First-principles data

DFT (r2SCAN) predicts that trigonal RbAlP$_{2}$O$_{6}$F$_{2}$ (P$\bar{3}$m1, No. 164) has an E$_{ST}$ (hole) of 0.54 eV and a self-trapped hole (STH) level above E$_{v}$ of 1.93 eV. DFT (r2SCAN) predicts that RbAlW2O8 (P-3m1) has an E$_{ST}$ (hole) of 0.44 eV and a self-trapped hole (STH) level above E$_{v}$ of 1.21 eV.